Computed values

## AlCu (space group P4/mmm), neutral Cu-on-Al antisite, 32-atom cell
DFT-PBEsol results
avg. 1NN radial relaxation around the defect (+ outward, − inward): -0.027 Å
max. displacement of host atoms: 0.094 Å

## As2 Sn2 Sr1 (space group R$\bar{3}$m), neutral arsenic vacancy, biaxially strained by +1.6% in the (0001) plane, cell of 35 atoms
DFT-PBEsol results
avg. 1NN radial relaxation around the defect (+ outward, − inward): -0.058 Å
max. displacement of host atoms: 0.153 Å

## NbMoSe4 (space group P-6m2), neutral Mo vacancy, 24-atom cell
r2SCAN+D3(BJ) results
avg. 1NN radial relaxation around the defect (+ outward, − inward): 0.026 Å
max. displacement of host atoms: 0.063 Å

## C4 Ta3 Ti1 (space group P4/mmm), neutral tantalum vacancy (site 2 of 2), 32-site supercell
DFT-PBEsol results
avg. 1NN radial relaxation around the defect (+ outward, − inward): 0.027 Å
max. displacement of host atoms: 0.070 Å

## ordered Sn$_{0.75}$Ge$_{0.25}$O$_{2}$ (space group C2/m), neutral germanium on the tin site (site 1 of 2), 36-site supercell
DFT-PBE results
avg. 1NN radial relaxation around the defect (+ outward, − inward): -0.119 Å
max. displacement of host atoms: 0.144 Å

## cubic Laves phase ZrMn$_{2}$, neutral manganese vacancy, 24-site supercell
DFT-PBEsol results
avg. 1NN radial relaxation around the defect (+ outward, − inward): -0.011 Å
max. displacement of host atoms: 0.048 Å

## ordered Sc$_{0.25}$In$_{0.25}$Al$_{0.5}$N (space group P3m1), neutral indium on the scandium site, 32-site supercell
DFT-PBEsol results
avg. 1NN radial relaxation around the defect (+ outward, − inward): 0.056 Å
max. displacement of host atoms: 0.113 Å

## ordered Sn$_{0.5}$GeSi$_{1.5}$N$_{4}$ (space group C2), neutral nitrogen vacancy (site 1 of 4), 28-site supercell
DFT-PBEsol results
avg. 1NN radial relaxation around the defect (+ outward, − inward): -0.016 Å
max. displacement of host atoms: 0.166 Å

## Au1 In2 (space group P4/nmm), neutral indium vacancy (next to 1 Au and 12 In), 24-site supercell
DFT-PBE results
avg. 1NN radial relaxation around the defect (+ outward, − inward): -0.049 Å
max. displacement of host atoms: 0.110 Å

## rock-salt hafnium carbide, neutral hafnium vacancy, 32-site supercell
DFT-r2SCAN results
avg. 1NN radial relaxation around the defect (+ outward, − inward): 0.103 Å
max. displacement of host atoms: 0.103 Å

## rock-salt CsBr (space group Fm-3m), neutral Br vacancy, 32-atom cell
DFT-PBEsol results
avg. 1NN radial relaxation around the defect (+ outward, − inward): 0.024 Å
max. displacement of host atoms: 0.024 Å

## Cd3SSe2 (space group Cm), neutral Cd vacancy (site 5 of 6), 24-atom cell
DFT-PBEsol results
avg. 1NN radial relaxation around the defect (+ outward, − inward): -0.221 Å
max. displacement of host atoms: 0.262 Å